Simulation summary

When an O atom (bonded to 2 In and 2 Zn; 3.51 Å from the defect) at an O vacancy holding one H (charge -1; as H on metal; the missing O was bonded to 3 In and 1 Zn; nearest metals In at 1.9 Å, In at 2.1 Å, In at 2.6 Å, Zn at 2.7 Å and In at 2.9 Å) in amorphous InZnO_x (In/Zn = 2/1) is calculated with LAK on r2SCAN geometries (remark: such values missed their lab check; a learned potential made the glass; it may ionize in a larger cell; metals trap two of the electrons, and in HSE06 such forms are almost never as stable as charge +1; the sign means little, as η is near 1), the ¹⁷O quadrupolar coupling constant C_Q is 2.13 MHz. We ran HSE06 on r2SCAN geometries on an O atom (bonded to 1 Ga and 3 Zn; 3.51 Å from the defect) at interstitial H (charge -1; as a hydroxyl; nearest metals Ga at 2.4 Å, Zn at 2.6 Å, Zn at 2.7 Å, Zn at 2.8 Å and Zn at 2.8 Å) in amorphous GaZnO_x (Ga/Zn = 1/5) (remark: such values missed their lab check; a learned potential made the glass; metals trap two of the electrons, and in HSE06 such forms are almost never as stable as charge +1; includes a lasting rearrangement of the glass; the sign means little, as η is near 1) and found that its ¹⁷O quadrupolar coupling constant C_Q is -2.74 MHz. When an O atom (bonded to 4 Zn at 1.88 to 1.99 Å) (the higher in coupling of 2 such) in amorphous InZnO_x (In/Zn = 1/3) (no defects, quench #6) is calculated with r2SCAN (remark: such values missed their lab check; a learned potential made the glass; the sign means little, as η is near 1), the ¹⁷O quadrupolar coupling constant C_Q is 1.93 MHz and the quadrupolar asymmetry parameter η$_Q$ is 0.91. When an O atom (bonded to 3 In and 1 Zn; 3.20 Å from the defect) at an O vacancy (charge 0; the missing O was bonded to 3 In; nearest metals In at 1.8 Å, In at 1.9 Å, In at 2.4 Å, Zn at 3.0 Å and In at 3.8 Å) in amorphous InZnO_x (In/Zn = 5/1) is calculated with r2SCAN (remark: such values missed their lab check; a learned potential made the glass; the sign means little, as η is near 1), the ¹⁷O quadrupolar coupling constant C_Q is -1.10 MHz and the quadrupolar asymmetry parameter η$_Q$ is 0.90.